{"compound": "otherwise H-covered Si(110)", "system": "reaction PH3(g) → PH2* + H* (dissociative adsorption) at two bonded surface atoms (bare Si and bare Si), 1.25 nm² cell", "method": "transition-state theory on RPBE//r2SCAN+rVV10", "remark": "r2SCAN+rVV10 missed its lab check on barriers", "log10 of the rate constant of crossing the barrier in s⁻¹ (from the adsorbed state, 800 °C)": 10.6, "log10 of the rate constant of crossing the barrier in s⁻¹ (from the adsorbed state, 1000 °C)": 11.0}
{"compound": "O-covered W(110) (0.9 O atoms per nm² on the terrace)", "system": "etch step *WO2 + *O → WO3(g) (the W is an adatom, and takes O from the terrace), surface area of 1.13 nm² per cell", "method": "transition-state theory on r2SCAN+rVV10", "remark": "not checked against measurements; a higher saddle may lie on the way; the products lie above the transition state", "log10 of the rate constant of crossing the barrier in s⁻¹ (25 °C)": -6.1, "log10 of the rate constant of crossing the barrier in s⁻¹ (250 °C)": 2.3, "log10 of the rate constant of crossing the barrier in s⁻¹ (600 °C)": 6.7}
{"compound": "α-cristobalite SiO2(101) with 4.9 single silanols per nm²", "system": "etch step (*O)2(*S)SiF + HF(g) + H2O(g) → (*O)(*S)SiF2 + *OH + H2O(g) (HF breaking the Si-O back bond, with H2O as the proton's relay; S in place of one of the site's O neighbours), 1.63 nm² cell", "method": "transition-state theory on HSE06-D3(BJ)//r2SCAN+rVV10", "remark": "r2SCAN+rVV10 missed its lab check on barriers; the products lie above the transition state", "log10 of the rate constant of crossing the barrier in s⁻¹ (from the adsorbed state, 25 °C)": -10.1, "log10 of the rate constant of crossing the barrier in s⁻¹ (from the adsorbed state, 250 °C)": -0.8, "log10 of the rate constant of crossing the barrier in s⁻¹ (from the adsorbed state, 600 °C)": 4.0}
{"compound": "4H-SiC(0001), with one OH on each top Si atom", "system": "etch step (*C)3Si(OH) + HF(g) + HF(g) → (*C)3SiF + HF(g) + H2O(g) (HF replacing OH, with a second HF as the proton's relay), surface area of 0.98 nm² per cell", "method": "transition-state theory on rev-vdW-DF2//r2SCAN+rVV10", "remark": "r2SCAN+rVV10 missed its lab check on barriers; on the hexagonally stacked one of this polytype's two terraces", "log10 of the rate constant of crossing the barrier in s⁻¹ (from the adsorbed state, 25 °C)": -19.3, "log10 of the rate constant of crossing the barrier in s⁻¹ (from the adsorbed state, 250 °C)": -6.2, "log10 of the rate constant of crossing the barrier in s⁻¹ (from the adsorbed state, 600 °C)": 0.7}
{"compound": "otherwise H-covered Si(001) with a (2×1) reconstruction", "system": "reaction SiH3CH3(g) → SiH3* + CH3* (dissociative adsorption) at the two atoms of one dimer (bare Ge and bare Ge), A = 2.36 nm² per surface cell", "method": "transition-state theory on ωB97M-V//r2SCAN+rVV10 with a CCSD(T) cluster correction", "remark": "r2SCAN+rVV10 missed its lab check on barriers", "log10 of the rate constant of crossing the barrier in s⁻¹ (from the adsorbed state, 800 °C)": 5.1, "log10 of the rate constant of crossing the barrier in s⁻¹ (from the adsorbed state, 1000 °C)": 6.2}
{"compound": "clean (10-10) surface of InN", "system": "reaction Zn (adatom) + In (top layer) → Zn (top layer) + In (adatom) (an adatom's exchange into the top layer), A = 1.61 nm² per surface cell", "method": "transition-state theory on r2SCAN+rVV10", "remark": "not checked against measurements", "log10 of the rate constant of crossing the barrier in s⁻¹ (400 °C)": 6.2, "log10 of the rate constant of crossing the barrier in s⁻¹ (550 °C)": 7.4, "log10 of the rate constant of crossing the barrier in s⁻¹ (700 °C)": 8.3}
{"compound": "H-passivated AlN(0001)", "system": "reaction GaH(g) + H* → GaH2* (insertion in a surface bond) at a surface Al atom, H-covered to 0.75 monolayer, 1.00 nm² periodic surface cell", "method": "transition-state theory on ωB97M-V//r2SCAN+rVV10", "remark": "not checked against measurements", "log10 of the rate constant of crossing the barrier in s⁻¹ (from the adsorbed state, 1100 °C)": 8.1, "log10 of the rate constant of crossing the barrier in s⁻¹ (from the adsorbed state, 1350 °C)": 8.9, "log10 of the rate constant of crossing the barrier in s⁻¹ (from the adsorbed state, 1600 °C)": 9.5}
{"compound": "fluorinated alpha-Al2O3(0001), 10.2 F/nm²", "system": "ligand transfer F* + AlCl(CH3)2 → CH3* + AlFCl(CH3), which hands CH3 to a top Al atom (originally bonded to 2 O and 2 F), surface area of 1.37 nm² per cell", "method": "transition-state theory on HSE06-D3(BJ)//r2SCAN+rVV10", "remark": "r2SCAN+rVV10 missed its lab check on barriers; a higher saddle may lie on the way; the products lie above the transition state; the starting site has a lower form", "log10 of the rate constant of crossing the barrier in s⁻¹ (from the adsorbed state, 150 °C)": 3.6, "log10 of the rate constant of crossing the barrier in s⁻¹ (from the adsorbed state, 250 °C)": 5.2, "log10 of the rate constant of crossing the barrier in s⁻¹ (from the adsorbed state, 350 °C)": 6.4}
{"compound": "otherwise clean Si(001)-2×1, with one Sn atom just under the site", "system": "reaction H* + H* → H2(g) (recombinative desorption) at the two atoms of one dimer (Si-H and Si-H), 2.36 nm² cell", "method": "transition-state theory on rev-vdW-DF2//r2SCAN+rVV10", "remark": "r2SCAN+rVV10 missed its lab check on barriers", "log10 of the rate constant of crossing the barrier in s⁻¹ (400 °C)": -3.4, "log10 of the rate constant of crossing the barrier in s⁻¹ (600 °C)": 0.5, "log10 of the rate constant of crossing the barrier in s⁻¹ (800 °C)": 3.0, "log10 of the rate constant of crossing the barrier in s⁻¹ (1000 °C)": 4.6}
{"compound": "clean Si(001)-2×1, strained by +3.0% in its plane", "system": "reaction Ga (second layer) + Si (top layer) → Ga (top layer) + Si (second layer) (direct exchange between the top two layers; the two bonded atoms swap places directly, with no adatom or vacancy to help), 2.51 nm² cell", "method": "transition-state theory on HSE06-D3(BJ)//r2SCAN+rVV10", "remark": "not checked against measurements; a bare dimer is flat rather than buckled in some state; a structure isn't fully relaxed; its electronic state is in doubt; on this stretched face a flat dimer may be lower; other bonds change too", "log10 of the rate constant of crossing the barrier in s⁻¹ (400 °C)": 0.2, "log10 of the rate constant of crossing the barrier in s⁻¹ (600 °C)": 3.3, "log10 of the rate constant of crossing the barrier in s⁻¹ (800 °C)": 5.2, "log10 of the rate constant of crossing the barrier in s⁻¹ (1000 °C)": 6.5}
{"compound": "Br-covered Ru(0001) (1.0 Br atoms per nm² on the terrace)", "system": "etch step *RuBr + *Br → RuBr2(g) (the Ru is an adatom, and takes Br from the terrace), surface area of 1.01 nm² per cell", "method": "transition-state theory on r2SCAN+rVV10", "remark": "not checked against measurements; a higher saddle may lie on the way; the products lie above the transition state", "log10 of the rate constant of crossing the barrier in s⁻¹ (25 °C)": 8.5, "log10 of the rate constant of crossing the barrier in s⁻¹ (250 °C)": 10.1, "log10 of the rate constant of crossing the barrier in s⁻¹ (600 °C)": 10.9}
{"compound": "fluorinated m-HfO2(-111) with 18.3 F/nm²", "system": "etch step *HfF4 + *O + HF(g) + HF(g) → *HfF4-F + *O-H + HF(g) (HF splitting its H-F bond over HfF4 and O, with a second HF as the proton's relay), initial first coordination shell of one Hf: O at 1.96, 1.98, 2.22 Å and F at 2.01, 2.05, 2.14, 2.34 Å, in-plane cell area 1.31 nm²", "method": "transition-state theory on r2SCAN+rVV10", "remark": "not checked against measurements; the products lie above the transition state; the surface is metastable, as it has a lower form", "log10 of the rate constant of crossing the barrier in s⁻¹ (from the adsorbed state, 25 °C)": -7.9, "log10 of the rate constant of crossing the barrier in s⁻¹ (from the adsorbed state, 250 °C)": 0.7, "log10 of the rate constant of crossing the barrier in s⁻¹ (from the adsorbed state, 600 °C)": 5.3}